Calculated properties

Within r2SCAN, Zr3Nb2Ga3B [P63/mcm] is found to have a volume of 17 Å³/atom.
TmAl3S6 [I422] was studied in r2SCAN, where its mean surface energy of the equilibrium shape equals 0.33 J/m², its share of the equilibrium shape on its main form of face equals 72 %, its flatness of the equilibrium shape equals 1, its elongation of the equilibrium shape equals 2.46, its sphericity of the equilibrium shape equals 0.80 and its formation energy of a 5 nm particle equals -1.393 eV per atom.
Within r2SCAN, Pt3Cu2Ga [C2/m] is found to have a net moment of 0.0 μB/atom.
Experimentally, PbI2 (hexagonal, P-3m1) has a band gap of 2.32 eV (298 K). Within HSE06, PbI2 [Pnnm] is found to have a calculated band gap of 2.6 eV.
Within r²SCAN+rVV10, against HSE06's band edges, Sb on Te's site in Li3AlTe3 [C2221] is found to have a defect's donor level, below the conduction-band bottom of 2.32 eV, a dopant acceptor level above the valence-band top of 1.30 eV and a defect's deepest level, from the nearer band edge of 1.30 eV.
NaCaAs [P4/nmm] was studied in r2SCAN, where its energy of formation equals -1.0 eV/atom.
InSe: monolayer InSe with 1 Au and 2 O added, and 1 Se removed, structure 9f2a89 was studied in our DFT code (PBEsol), where its energy from the start equals -3.11 eV.
TiTaMoB6 [R3m] was studied in r2SCAN, where its energy of formation equals -0.7 eV/atom.
Within ΔSCF r²SCAN with Berry-phase dipoles, NV⁻ in diamond at (−0.5, −0.5, 0)% strain is found to have a Stark dipole along z of 2.26 D.
CsCaZrF7 [Cmcm] was studied in PBE0, where its volume equals 17 Å³/atom.
Within vdW-DF-cx, Cu2ZrBr6 [R-3] is found to have a density of 4.84 g/cm³ and an energy above competing phases of 41 meV/atom.
The (0001) face of Ba2Sc2Cu13 [P-3m1] was studied in r2SCAN, where its surface energy equals 0.1 J/m2.
cubic MgZrF6 was studied in r2SCAN, where its calculated band gap equals 7.6 eV.
Within r2SCAN, Bi(IO3)2Cl [C2] is found to have a density-of-states mass of the electrons of 5.01 mₑ, an electron mass in the lightest direction of 0.71 mₑ, an electron mass in the heaviest direction of 2.01 mₑ, an electrons' distance to the next band at their edge of 0.76 eV, a density-of-states mass of the holes of 1.04 mₑ and a hole mass in the lightest direction of 0.86 mₑ.
Within our DFT code (LDA), the (110) InP substrate covered with 2 atomic planes of MgS followed by Pd is found to have an electron barrier of 1.16 eV, a log10 of the density of mid-gap states of 13.48 per eV and cm², a work of separation of 1.38 J/m² and a pinning slope S of 0.44.
Within r2SCAN, CaIF [P4/nmm] is found to have a net moment of 0.0 μB/atom.
TaS2Cl2 [C2/m] (gap: HSE06, wavelength: 589, thickness: 500) was studied in r²SCAN+rVV10 with independent particles and HSE06's gap, at 589 nm, where its refractive index at 589 nm, if that lies below the direct gap equals 2.50 and its birefringence at 589 nm, if that lies below the direct gap equals 0.258.
LiLuO2 [I41/amd] was studied in r2SCAN, where its energy of formation equals -3.2 eV/atom.
Within r²SCAN+rVV10, CsInS2 [C2/c] is found to have a density of 3.87 g/cm³, an energy above competing phases of 74 meV/atom and a cohesive energy of 3.52 eV/atom.
Sr3Pd2As2 [Immm] was studied in PBEsol, harmonic, where its lowest optical phonon at Γ (negative if imaginary) by PBEsol equals 40 cm⁻¹, its highest phonon at Γ without the LO shift by PBEsol equals 240 cm⁻¹, its lowest phonon among the waves that double the cell (negative if imaginary) by PBEsol equals 21 cm⁻¹, its most imaginary phonon (negative, or 0 if there is none) by PBEsol equals 0 cm⁻¹, its top of the phonon spectrum by PBEsol equals 240 cm⁻¹ and its mean phonon frequency by PBEsol equals 107 cm⁻¹.
WSe2 (dopant: Nb, doping density: 10^20.6/cm³, growth: 1100 °C at anion share 0.6) was studied in HSE06 with charged-cell correction, where its acceptor level equals 0.139 eV.
Within r2SCAN, NaB2AsO6 [Pna21] is found to have a net moment of 0.0 μB/atom.
Within r2SCAN, VAl2B4 [R-3m] is found to have a net moment of 0.0 μB/atom.
Within VASP (PBEsol), beryllium-doped AlAs with a dopant concentration of 10^20 cm⁻³, annealed at 400 °C after growth at 900 °C, an anion share of 0.7 and a hydrogen partial pressure of 10^−1 bar (remark: in holes, at the solubility limit) is found to have a log10 of the doping limit per cm³ of 20.24.